DFT results

ωB97M-V/SMD//B3LYP-D4 run on aqueous cleavage of the Si-O bond of Si(OH)3-OAl(OH)3⁻ (a cluster model of a silicate of Al) by HF, 3 additional explicit H₂O, etchant at 1 mol L⁻¹, associative reaction path (remark: this method missed its lab check; the metal has fewer neighbors than in many solids, so may react far more easily than its film; the metal may hold too few waters; forms with a further bridge, which can be much lower, were left out) finished: gas-phase electronic energy component of the Gibbs free energy of activation at 25 °C = 64.2 kJ mol⁻¹, continuum solvation contribution to ΔG‡ at 25 °C = 4.0 kJ mol⁻¹, ΔZPE‡ at 25 °C = -10.2 kJ mol⁻¹, thermal enthalpy correction to ΔG‡ (excluding ZPE) at 25 °C = -3.7 kJ mol⁻¹, entropic component of the activation free energy (−TΔS, 25 °C) = 8.2 kJ mol⁻¹
rev-vdW-DF2 on r2SCAN+rVV10 geometries run on single In adatom on suspended graphene with a 555-777 divacancy (3 pentagons, 3 heptagons) (remark: not checked against measurements) finished: out-of-plane migration barrier through the layer from the landing site = 7.40 eV
transition-state theory on rev-vdW-DF2//r2SCAN+rVV10 run on bare W(110), bis(ethylbenzene)molybdenum adsorbed on a full inhibitor layer of pyridine (bound by pyridine → C5H4N* + ½ H2; 4.7 per nm²), 1.48 nm² cell, gas at 10 Pa (remark: not checked against measurements; a structure isn't fully relaxed; with estimated vibrations) finished: log10 of the equilibrium fractional coverage by the intact molecule at 250 °C, ignoring reactions = -9.1
r2SCAN with semicore states run on amorphous oxide of In and Ga in the atomic ratio 1:1, O atom (bonded to 4 In at 2.10 to 2.25 Å), quenched sample no. 1, free of defects (remark: such values missed their lab check; a learned potential made the glass) finished: ¹⁷O QCC (C_Q) = -1.93 MHz
r2SCAN+rVV10 run on perovskite NaTaO3, (001) film at +3% biaxial strain, space group Cc (remark: not checked against measurements) finished: deformation energy vs. the unstressed lattice = 99.9 meV per formula unit, ⟨σ_∥⟩ (tension positive) = 7.3 GPa
LAK on r2SCAN geometries run on monoclinic Ga2O3 (β phase, C2/m) with a substitutional Hf density of 9.5×10²⁰/cm³ (2.5% of the Ga lattice sites), periodic supercell, dopant charge state q = 0, site next to 6 O, undoped r2SCAN cell parameters, SOC not included (remark: not checked against measurements) finished: Fermi energy above the conduction band edge for jellium doping of the pure host to the same electron density = 1.026 eV
HSE06 on r2SCAN+rVV10 geometries run on tetragonal (P42/nmc) ZrO2 with Co on 3.12% of the cation sites and compensating vacancies on 1.56% of the O sites, stress-free, one quasi-random Zr31CoO63 cell (remark: the same calculation in r2SCAN+rVV10 missed its lab check) finished: relative energy (polar Pca2_1 phase = 0) = 20.9 meV per formula unit
scalar-relativistic LDA run on Na–Sb pair (neutral atoms, isolated), lowest electronic state found, unrestricted calculation (remark: unlike r2SCAN's) finished: 2M_S at R = 1.6 Å = 0.00
DFT (r2SCAN) run on amorphous oxide with a metal composition of In:Ga:Zn = 2:1:1, O atom (bonded to 1 In, 1 Ga and 2 Zn; 2.83 Å from the defect) at an O vacancy (charge 0; the missing O was bonded to 2 In and 2 Zn; nearest metals Zn at 1.6 Å, In at 1.9 Å, In at 2.2 Å, Zn at 2.4 Å and In at 3.5 Å) (remark: not checked against measurements; a learned potential made the glass; with the core hole its sign may differ) finished: initial-state contribution to the O 1s binding energy shift from the average over O atoms in the defect-free film = 0.61 eV, initial-state contribution to the O 1s binding energy shift, referenced to the same atom with no defect present = 0.18 eV
optB88-vdW//r2SCAN+rVV10 run on Mo(110) (clean surface), reaction MoO2Cl2 → MoO2Cl* + Cl* at a full inhibitor layer of butylamine (bound by BuNH2 → C4H10N* + ½ H2; 5.9 per nm²), less one molecule per cell,, 1.54 nm² of surface per supercell (remark: not checked against measurements; the inhibitors move aside, over an unknown barrier) finished: adsorbed-product state energy with respect to the isolated reactants = -3.48 eV
r2SCAN + T-matrix and Boltzmann transport run on β-SiC, lead on the silicon site, N_defect = 1E+20 cm-3, zero defect charge (remark: this method missed its lab check) finished: average phonon-defect relaxation rate 1/τ at 2 THz, force-constant change only = 0.024 ns⁻¹, average phonon-defect relaxation rate 1/τ at 3 THz, force-constant change only = 0.16 ns⁻¹, average phonon-defect relaxation rate 1/τ at 4 THz, force-constant change only = 0.77 ns⁻¹, average phonon-defect relaxation rate 1/τ at 6 THz, force-constant change only = 12 ns⁻¹, average phonon-defect relaxation rate 1/τ at 8 THz, force-constant change only = 89 ns⁻¹, average phonon-defect relaxation rate 1/τ at 12 THz, force-constant change only = 31 ns⁻¹
LC-ωPBE + transition-state theory with a kT/h prefactor run on Si DB backed by three O atoms near the Si(111)/SiO2 interface, 4.8 Å into the amorphous SiO2 from interface 2, total charge 0, reaction: Si• + H2 → Si-H + H (remark: one path at one site in one model; the same calculation in HSE06 missed its lab check) finished: order of magnitude, log10(k/s⁻¹), of the forward rate with zero-point vibrational energy correction at 125 °C = 9.1, order of magnitude, log10(k/s⁻¹), of the forward rate with zero-point vibrational energy correction at 400 °C = 10.9, log10 of the reverse-reaction rate per second with zero-point vibrational energy correction, 125 °C = 9.1, log10 of the reverse-reaction rate per second with zero-point vibrational energy correction, 400 °C = 10.9
r2SCAN+rVV10 run on sp²-bonded a-BN, one NH3 molecule, most favorable site in one cell, center to nearest glass atom 1.93 Å before insertion, shortest contact after insertion 1.58 Å for N–B, no thermal motion (remark: the glass is a bond-switching model; bonds of the glass change; for the intact gas, which may also react with the glass) finished: q_Bader(molecule) = -0.03 e, max. bond length (molecule) = 1.041 Å, largest shift in position of a host atom = 0.59 Å, ΔE_strain of the amorphous host = 1.48 eV
RPBE on r2SCAN+rVV10 geometries run on one Sb atom on free-standing graphene with a six-atom hole (one ring) whose 6 rim atoms each carry one H (remark: not checked against measurements; assumes that the spin changes freely) finished: out-of-plane migration barrier through the layer from the landing site = 1.55 eV
scalar-relativistic r2SCAN run on an isolated pair of neutral N and Hf atoms, lowest electronic state found, head-on collision, by centre-of-mass energy (remark: not checked against measurements) finished: minimum internuclear distance at a collision energy of 300 eV = 0.655 Å, minimum internuclear distance at a collision energy of 1000 eV = 0.4553 Å, minimum internuclear distance at a collision energy of 3000 eV = 0.3066 Å
hybrid DFT (HSE06) run on diamond cubic Si, zinc substitutional, lowest formation energy configuration for each q (remark: the spin is unsure) finished: CTL (0/-1) referenced to the valence band edge, cell volume changed hydrostatically by -1.5% = 0.308 eV, CTL (0/-1) referenced to the valence band edge, cell volume changed hydrostatically by +1.5% = 0.322 eV, thermodynamic transition level 0/-1 above the valence band edge for -2% biaxial strain on (001), in the most stable defect orientation = 0.280 eV, thermodynamic transition level 0/-1 above the valence band edge for +2% biaxial strain on (001), in the most stable defect orientation = 0.158 eV, ε(0/-1) − E_VBM for the lowest-energy orientation under [110] uniaxial stress at -1% strain = 0.220 eV, ε(0/-1) − E_VBM for the lowest-energy orientation under [110] uniaxial stress at +1% strain = 0.304 eV